Calculated properties

Cu (#225), (111) cleavage through a layer of substitutional Ag on Cu sites, Γ_Ag = 9.04 nm⁻² (1 per 2 primitive 2D cells), cell charge q = 0, cleaved between atomic planes spaced by 2.06 Å / r2SCAN+rVV10 on r2SCAN geometries (remark: not checked against measurements) / W_sep(with Ag) − W_sep(pure) per Ag atom for rigid cleavage -0.40 eV / ideal cleavage strength (rigid separation, estimated at the opening where the r2SCAN stress peaks) 19.7 GPa / relative change in maximum cleavage stress with respect to the pristine crystal, estimated at the separation where the r²SCAN traction peaks -18.1 %